First-principles data

| Crystal | Symmetry | System | Functional | Remark | Result | observed |
|---|---|---|---|---|---|---|
| Mg2HfO4(100) | C2/m, monoclinic | film thickness 15.8 Å | LDA | - | electron affinity (EA) 2.58 eV | - |
| Ti2TaCu6(10-10) | P6/mmm, hexagonal | film thickness 12.6 Å | LDA | - | average DOS within approximately ±0.2 eV of the Fermi level 0.913 states/eV per atom | - |
| Y2Co2Ga | P4/mbm, tetragonal | neutral Co-on-Ga antisite defect, 30-site supercell, all Δμ = 0 relative to the elemental phases | SevenNet-l3i5 (machine-learned potential) | - | ΔEf 1.33 eV | - |
| Au4Cu4Ge(001) | I4/mmm, tetragonal | film thickness 7.5 Å | r²SCAN | - | γ_surf 1.11 J/m2 | - |
| In2Al2As2PSb | Cm, monoclinic | - | HSE06 | - | calculated bandgap energy 0.85 eV | - |
| BaSr2Pd2 | Cmc21 | (110) surface, 13.2 Å film | r2SCAN+D3(BJ)-ATM | - | work function Φ 2.52 eV | - |
| Sn4O3Se3Te2 | Pm | - | r2SCAN+rVV10 | - | calculated bandgap energy 0.00 eV | - |
| TiSnS3Se | - | two-dimensional (2D) nanosheet | r²SCAN | doubtful | electron affinity (EA) 6.35 eV | - |
| TmPd2Sn | Fm-3m | (110) surface, 4.7 Å film | PBEsol+U | - | calculated bandgap energy 0.00 eV | bulk TmPd2Sn (D0_3 (BiF3 type), Fm-3m): band gap = 0 eV (a metal, no gap) |
| CdAt2 | P-3m1 | sheet, 2 layers | rev-vdW-DF2 | - | IP 5.89 eV | - |
| Cd3SSe2 | P31m | As substituting for Se (site 2 of 2), 1 in 12 | PBEsol | doubtful | net spin magnetic moment per cell 0.215 Bohr magnetons; largest local magnetic moment (spin contribution) 0.036 Bohr magnetons | - |
| fergusonite LuNbO4 | C2/c, monoclinic | - | PBEsol | - | volume per atom 11.7 Å³ per atom | - |